Computed values

SnMg2SiO6 (R3) ((0001) biaxial strain, ε = +1.5%) was studied in SevenNet-0 (machine-learned potential), where its total energy per atom referenced to zero strain equals 5.576 meV per atom and its average in-plane stress (σxx + σyy)/2 (tensile > 0) equals 5.769 GPa.